First-principles data

At the r2SCAN level, C1b MnNiSb shows a maximum local magnetic moment of 3.88 μB, a saturation magnetisation μ_0M_s of 0.93 T, a Fermi-level spin polarization magnitude of 56 % and a FM stabilisation energy against the most favourable competing order of 162 meV per magnetic atom. As measured, it has an ordered moment of 3.85 μB (half-Heusler, for Mn, spin moment only, XMCD sum rules) and a saturation magnetisation of 0.84 T (cubic, 298 K).